According to LAK on r2SCAN geometries, V-substituted 4H-SiC (P63mc, 2.78% of C atoms replaced, dopant density 1.3×10²¹ cm⁻³) (periodic dopant array (neutral), hexagonal site, first shell 4 Si, lattice not relaxed for doping (undoped r2SCAN), Cs point group at the site, without SOC) (remark: not checked against measurements; another form is close in energy, and other methods may prefer it) has a majority-spin energy shift due to doping of the lowest-lying state of the split conduction band bottom of -0.213 eV, a lowest majority-spin CBM sublevel spectral weight of 60 %, a shift ΔE of the second-lowest CBM-derived majority-spin level upon doping of 0.217 eV and a spectral weight of the second-lowest level into which the conduction band edge splits, majority spin of 20 %. At the PBE0-D3(BJ)/SMD//B3LYP-D4 with 12 explicit outer waters level, the aqueous equilibrium [CeF2(H2O)6]²⁺ ⇌ [CeF2(OH)(H2O)4]⁺ + H2O + H⁺ (remark: the same calculation in ωB97M-V/SMD missed its lab check; the method's mean absolute error on like measurements is 2.2 log units) shows a pKa (25 °C) of -0.1. According to PBEsol on HSE06 geometries, Al(Ti)-F(O) in tetragonal STO (charge +1, spin 1/2, on the O site with 4 Sr and 2 Ti at a mean 2.49 Å, about C1 symmetry, nucleus: Sr with 11 O at 2.68 to 2.82 Å and 1 F at 2.94 Å, 2.72 Å from the atom with the most spin) (remark: some of the distortion may be the host's own) has an atomic spin population (Voronoi partitioning) of -0.002 electrons. At the binary-encounter-Bethe (BEB) theory on G0W0 levels//ωB97X-D3(BJ) level, gaseous AlBr3(SMe2) (name: tribromo(dimethyl sulfide)aluminium) (remark: not checked against measurements) shows an electron energy at the ionization cross section maximum of 62 eV. At the BEEF-vdW on rev-vdW-DF2 geometries level, an ordered monolayer of the alcohol C8H18O (R-OH → RO* + ½ H2, R = octyl) on bare NiAl(110) (3.46 molecules per nm², 2 per cell) (remark: not checked against measurements) shows a monolayer formation energy per molecule from the uncoated substrate and the vapor (negative values favorable) of -1.24 eV and a work function Φ of the uncoated substrate of 4.89 eV. According to r2SCAN ΔSCF on r2SCAN+rVV10 geometries, an O atom (in C10H24N3O3W; bonded to H and O; accepting 2 H bonds from O, donating an H bond to O) of the adsorbed product of the step O-W(NtBu)2(NMe2)* + O3 → O-W(NtBu)2(NMeCH2-OOOH)* (earlier: W(NtBu)2(NMe2)2 binds at O-H and loses NMe2 as HNMe2) on α-cristobalite SiO2(101) surface with 4.9 single silanol groups per nm² (at a coverage of 0.61/nm²) (remark: not checked against measurements; the product may have lower forms) has an O 1s initial-state shift vs O bound to O in gaseous O3 of -0.71 eV. At the HSE06 level, the Ru(Zr) defect in baddeleyite (zirconium dioxide) (charge -1, spin 1/2, about C1 symmetry, nucleus: Zr with 7 O at 2.05 to 2.27 Å, 3.17 Å from the atom with the most spin) (remark: hardly checked against measurements for such a metal; the isotropic part lacks core polarization) shows a ⁹¹Zr dipolar hyperfine term T (A∥ = a_iso + 2T) of -0.72 MHz. According to r2SCAN, Ti(Hf)-Y(Hf) in monoclinic hafnia (P2_1/c, No. 14) (lowest-energy structure taken separately for each charge) (remark: the pair may not be bound; not checked against measurements) has an ε(2-/-) − Ev of 3.62 eV, a ∂(ε(-1/-2) − E_VBM)/∂P of 24 meV/GPa and a shift per unit pressure of the (-1/-2) trap depth measured from the conduction band edge, EC − ET of -19 meV/GPa. According to r2SCAN molecular dynamics, the recoil ejection of SiCl from the surface of bare p(2×2) buckled-dimer (100) surface of silicon modified by adding 1.7 HCl per square nanometer (1.18 nm² cell, 0 K, one simulation of a 9.443 eV kick along the outward normal to the whole SiCl unit, which is anchored by 3 Si-Si bonds and whose Si sits 1.94 Å below the top atom) has a largest force drawing SiCl back toward the surface of 4.69 eV/Å, a SiCl height relative to its initial position at maximum force of 1.09 Å, an emission angle θ with respect to the surface normal as the SiCl comes clear of 44 degrees, a parallel kinetic energy E∥ of SiCl on clearing the surface of 0.28 eV, a rotational and vibrational kinetic energy of SiCl on leaving the surface of 0.46 eV and a lattice kinetic energy as the departing SiCl clears the slab of 0.95 eV. At the PBE0-D3(BJ)/SMD//B3LYP-D4 level, the aqueous cleavage of the Si-C bond of Si(OH)2-CH2 in the ring Si(OH)2CH2(SiH2CH2) (a cluster model of SiC or SiCO) by OH⁻ (3 additional explicit water molecules, 1 M etchant, associative mechanism) (remark: this method missed its lab check; the change with temperature is unreliable) shows a base-10 logarithm of the per-bond Eyring rate in s⁻¹ at 80 °C and an etchant concentration of 1 mol L⁻¹ of 3.8. According to ωB97M-V/SMD//B3LYP-D4, Si–O bond hydrolysis of Si(OH)3-OH in water (+4 explicit H2O, pure H2O, associative) (remark: this method missed its lab check; the change with temperature is unreliable) has a Gibbs free energy barrier at 80 °C (largest rise from the reactants or any preceding minimum) of 100.0 kJ mol⁻¹, a lg(k/s⁻¹) per bond from Eyring theory in pure H2O at 80 °C of -1.9, a Gibbs free energy barrier at 160 °C (largest rise from the reactants or any preceding minimum) of 117.9 kJ mol⁻¹ and a lg(k/s⁻¹) per bond from Eyring theory in pure H2O at 160 °C of -1.3. According to harmonic transition-state theory on r2SCAN+rVV10//rev-vdW-DF2, the reaction Ru(acac)3* → Ru(CH3C(O)CC(CH3)O)(acac)2* + H* on Al-terminated RuAl(100) precovered with 1.9 CH3CH(CH2)CH3 per nm² (1.61 nm² cell, acac: acetylacetonate) (remark: the same calculation in rev-vdW-DF2 missed its lab check on clean surfaces' barriers; may be too fast, as any rise to the separated fragments isn't counted) has a log10 of the forward rate coefficient in s⁻¹ at 200 °C of -10.0, a log10 of the forward rate coefficient in s⁻¹ at 300 °C of -5.9 and a log10 of the forward rate coefficient in s⁻¹ at 400 °C of -3.1.